the splitting of adsorbed O<sub>2</sub> into 2 adsorbed oxygen atoms on the rhodium (211) surface bearing 1.7 acetylacetonate groups per square nanometer (1.78 nm² cell, acac: acetylacetonate) was studied in harmonic transition-state theory on optB88-vdW//rev-vdW-DF2 (remark: the same calculation in rev-vdW-DF2 missed its lab check on clean surfaces' barriers; any barrier to entering the layer is left out), where its log10 of the probability of reaction per impinging gas molecule at 300 °C, provided the layer does not block it equals 0.0.
the reaction Ti(N(CH3)2)3(Cp)* → Ti(N(CH3)2)2(Cp)* + N(CH3)2* on Si-terminated C54-TiSi2(111) precovered with 17.6 Ti per nm² (simulation cell of 1.82 nm² in the surface plane) was studied in harmonic transition-state theory on optB88-vdW//rev-vdW-DF2 (remark: the same calculation in rev-vdW-DF2 missed its lab check on clean surfaces' barriers; the surface itself rearranges; may be too fast, as any rise to the separated fragments isn't counted), where its log10 of the reaction probability per incident gas molecule at 300 °C equals 0.0.
Within harmonic transition-state theory on optB88-vdW//rev-vdW-DF2, the reaction Cu(dmap)2* → Cu(dmap)* + dmap* on Al-terminated θ-CuAl2(001) precovered with 5.5 C2H5 per nm² (1.83 nm² cell, dmap: 1-dimethylamino-2-propoxide) (remark: the same calculation in rev-vdW-DF2 missed its lab check on clean surfaces' barriers; the surface itself rearranges; the layer rearranges into a higher form than its reference, and a lower one may exist; any barrier to entering the layer is left out; may be too fast, as any rise to the separated fragments isn't counted) is found to have a log10 of the probability of reaction per impinging gas molecule at 300 °C, provided the layer does not block it of -3.3.
the reaction HCOOH* → HCO* + OH* on Ir(111) precovered with 1.9 (EtCp) per nm² (1.61 nm² cell) was studied in harmonic transition-state theory on rev-vdW-DF2 (remark: this method missed its lab check on clean surfaces' barriers; any barrier to entering the layer is left out), where its log10 of the probability of reaction per impinging gas molecule at 300 °C, provided the layer does not block it equals -2.4.
CH<sub>3</sub>CH(CH<sub>3</sub>)OH* dissociation into CH<sub>3</sub>CH(CH<sub>3</sub>)O* + H* on the Ru(0001) surface at an acac coverage of 2.5 nm⁻² (1.59 nm² cell, acac: acetylacetonate) was studied in harmonic transition-state theory on r2SCAN+rVV10//rev-vdW-DF2 (remark: the same calculation in rev-vdW-DF2 missed its lab check on clean surfaces' barriers; the barrier may be too high, as the path starts above the reactants' lowest state; any barrier to entering the layer is left out; may be too fast, as any rise to the separated fragments isn't counted), where its log10 of the probability of reaction per impinging gas molecule at 300 °C, provided the layer does not block it equals -2.4.
Within harmonic transition-state theory on RPBE//rev-vdW-DF2, the reaction Zn(C<sub>2</sub>H<sub>5</sub>)<sub>2</sub>* → Zn(C<sub>2</sub>H<sub>5</sub>)* + C<sub>2</sub>H<sub>5</sub>* on Mo(110) precovered with 2.3 acac per nm² (1.75 nm² cell, acac: acetylacetonate) (remark: the layer has a lower arrangement that the search missed; may be too fast, as any rise to the separated fragments isn't counted) is found to have a log10 of the probability of reaction per impinging gas molecule at 300 °C, provided the layer does not block it of -12.4.
RhCl3* dissociation to RhCl2* and Cl* on the Al/Rh-terminated RhAl(110) surface at a preadsorbed H coverage of 11.9 nm⁻² (1.01 nm² cell) was studied in harmonic transition-state theory on r2SCAN+rVV10//rev-vdW-DF2 (remark: the same calculation in rev-vdW-DF2 missed its lab check on clean surfaces' barriers; any barrier to entering the layer is left out; may be too fast, as any rise to the separated fragments isn't counted), where its log10 of the probability of reaction per impinging gas molecule at 300 °C, provided the layer does not block it equals 0.0.
Within harmonic transition-state theory on optB88-vdW//rev-vdW-DF2, NbCl<sub>5</sub>* → NbCl<sub>4</sub>* + Cl* on NbSi<sub>2</sub>(10-12), Si-terminated, 6.5 CH<sub>3</sub> nm⁻² precoverage (simulation cell of 1.53 nm² in the surface plane) (remark: the same calculation in rev-vdW-DF2 missed its lab check on clean surfaces' barriers; the surface itself rearranges; the layer rearranges into a higher form than its reference, and a lower one may exist; may include a further rebuilding of the surface; getting through the layer probably has a higher barrier; may be too fast, as any rise to the separated fragments isn't counted) is found to have a log10 of the probability of reaction per impinging gas molecule at 300 °C, provided the layer does not block it of -7.8.